DFT results

[rev-vdW-DF2] Mo(cyclo-CCHCHCHCHCH)(C6H6)(ads) on Mo(110): net adsorbate charge (Bader partitioning of the electron density) = -1.97 e, work function change upon adsorption at one adsorbate per 1.75 nm² = -0.79 eV, highest harmonic wavenumber of the adsorbate = 3064 cm⁻¹
[rev-vdW-DF2] AlHCl adsorbed on the Rh(111) surface (remark: a bond is so stretched that an adsorbate may be little more than its pieces; some starts fell apart, so it may be short-lived): net adsorbate charge (Bader partitioning of the electron density) = 1.03 e, work function change upon adsorption at one adsorbate per 1.01 nm² = 0.28 eV, highest harmonic wavenumber of the adsorbate = 1865 cm⁻¹
[rev-vdW-DF2] CHCHCHCCCHO adsorbed on the Ru(10-11) surface: net adsorbate charge (Bader partitioning of the electron density) = -1.25 e, work function change upon adsorption at one adsorbate per 0.93 nm² = -0.71 eV, highest harmonic wavenumber of the adsorbate = 3049 cm⁻¹
[r2SCAN+rVV10] SiF2 on clean NiAl(110), not dissociated, surface concentration 1.08E14 cm-2: Bader net charge on the adsorbed molecule or its fragments = 0.02 e, adsorbate-induced work function change = 0.36 eV
[r2SCAN+rVV10] TMI on a clean Ni(111) surface, not dissociated, surface concentration 1.20E14 cm-2 (remark: at best metastable, as a reacted form is lower in r2SCAN+rVV10): Bader net charge on the adsorbed molecule or its fragments = 0.02 e, adsorbate-induced work function change = -0.85 eV, adsorbate spin magnetic moment from Hirshfeld partitioning (absolute value) = 0.01 μB
[rev-vdW-DF2] atomic Cl adsorbed on Co/Si-terminated CoSi(100) precovered with 10.2 O per nm², 1.17 nm² cell (remark: the surface itself rearranges; the layer rearranges into a lower form than its reference; the layer has a lower arrangement that the search missed; may include a further rebuilding of the surface): net adsorbate charge (Bader partitioning of the electron density) = -0.72 e, change in work function due to adsorption = 0.28 eV, highest harmonic wavenumber of the adsorbate = 350 cm⁻¹
[r2SCAN+rVV10] 1-methoxy-2-methyl-2-propanol adsorbed on hydroxylated α-Al2O3(0001), with 15.3 bridging OH per nm², coverage 0.73 per nm², intact: Bader net charge on the adsorbed molecule or its fragments = -0.03 e, E_vac(after adsorption) − E_vac(before adsorption) = -0.22 eV
[rev-vdW-DF2] CH2CHCHC on the Si-terminated (10-12) surface of NbSi2: net adsorbate charge (Bader partitioning of the electron density) = -2.05 e, work function change upon adsorption at one adsorbate per 1.53 nm² = -0.31 eV, highest harmonic wavenumber of the adsorbate = 3050 cm⁻¹
[rev-vdW-DF2] TaCp(CO)2 adsorbed on Al-terminated Al3Ta(110) (remark: some starts fell apart, so it may be short-lived): net adsorbate charge (Bader partitioning of the electron density) = -1.68 e, work function change upon adsorption at one adsorbate per 1.86 nm² = -0.01 eV, highest harmonic wavenumber of the adsorbate = 3161 cm⁻¹
[r2SCAN+rVV10] SiCl4 adsorbed on the W(110)(2×1)-O surface with O in threefold hollows at 1/2 ML, not dissociated, surface concentration 0.88E14 cm-2 (remark: at best metastable, as a reacted form is lower in r2SCAN+rVV10): Bader net charge on the adsorbed molecule or its fragments = 0.00 e, adsorbate-induced work function change = -0.29 eV
[r2SCAN+rVV10] AlMe2Cl adsorbed on 4H-SiC(000-1), with one H on each top C atom, not dissociated, surface concentration 1.02E14 cm-2: Bader net charge on the adsorbed molecule or its fragments = 0.00 e, E_vac(after adsorption) − E_vac(before adsorption) = 0.14 eV
[r2SCAN+rVV10] atomic N on AlN(0001) with NH2 on 75% and NH3 on 25% of the top Al atoms, 1.00 adsorbates per nm² (remark: the slab has an unscreened polarization field; at best metastable, as a reacted form is lower in r2SCAN+rVV10): Bader net charge on the adsorbed molecule or its fragments = -0.56 e, E_vac(after adsorption) − E_vac(before adsorption) = 0.72 eV, adsorbate spin magnetic moment from Hirshfeld partitioning (absolute value) = 0.79 μB
[rev-vdW-DF2] CH2CC(ads) on Al-terminated CuAl2(001), θ phase (remark: the surface itself rearranges): net adsorbate charge (Bader partitioning of the electron density) = -2.56 e, work function change upon adsorption at one adsorbate per 1.46 nm² = 0.14 eV, highest harmonic wavenumber of the adsorbate = 2999 cm⁻¹
[r2SCAN+rVV10] SiMe3(NEt2) adsorbed on Si0.5Ge0.5(100)-(2×1), with one H on each dimer atom, not dissociated, surface concentration 0.82E14 cm-2 (remark: one random arrangement of the alloy): Bader net charge on the adsorbed molecule or its fragments = -0.01 e, E_vac(after adsorption) − E_vac(before adsorption) = -0.19 eV
[r2SCAN+rVV10] SOCl2 adsorbed on H-terminated Si(100)-(2×1) with one H per dimer atom, not dissociated, surface concentration 0.85E14 cm-2 (remark: at best metastable, as a reacted form is lower in r2SCAN+rVV10): Bader net charge on the adsorbed molecule or its fragments = -0.05 e, E_vac(after adsorption) − E_vac(before adsorption) = -0.05 eV
[rev-vdW-DF2] Ir(cyclo[C(CHCH3)CHCHCHCH])(chd) adsorbed on Ir(211), chd: 1,3-cyclohexadiene: net adsorbate charge (Bader partitioning of the electron density) = -0.11 e, work function change upon adsorption at one adsorbate per 1.82 nm² = -0.99 eV, highest harmonic wavenumber of the adsorbate = 3117 cm⁻¹